First-principles data

crystal & system & functional & mean Si-Cl bond length between added atoms and the substrate [Å] \\
\hline
Cl adatom on MnP-type NiSi(010), one per surface cell & 114 Å² surface supercell & DFT (r2SCAN) & 2.10 \\